Calculated properties

crystal	symmetry	case	method	result
Al₆(C₃H₈N₆)F₂₀·2H₂O	P1, No. 1	gap: HSE06, wavelength: 200, thickness: 500	r2SCAN+rVV10 with independent particles and HSE06's gap	polarization-dependent absorption edge shift 0.14 eV; absorption coefficient at 200 nm 64.40 per μm; photovoltaic efficiency limit for an absorber thickness of 500 nm 0.0 %; IPA optical dielectric constant 2.27; Abbe coefficient 50.4
Ba6Ag2Zn	Fmmm	-	r2SCAN with the coupling to phonons	Sommerfeld coefficient γ (r2SCAN, SOC-corrected where applicable) 27.79 mJ/(mol K²)
β-potassium silyl	Pnma, No. 62	-	HSE	theoretical energy band gap 3.2 eV
ZnAlAsSe	R3m	temperature: 300, grain: 20	HSE	BTE-calculated κ_latt in the direction of easiest heat flow at 300 K (DFT-HSE06) 19.10 W/(m·K); orientation-averaged phonon thermal conductivity at 300 K excluding phonon-isotope scattering (BTE with the HSE06 hybrid functional) 18.96 W/(m·K); proportion of heat-carrying phonon scattering due to 4-phonon interactions at 300 K (Peierls-Boltzmann equation, HSE06 hybrid functional) 12.1 %; Λ50 at 300 K (phonon BTE, HSE06) 93.6 nm; lattice thermal conductivity along the a axis at 300 K from the Boltzmann transport equation with HSE06 19.10 W/(m·K); lattice thermal conductivity κb at 300 K from HSE06 BTE calculations 19.10 W/(m·K)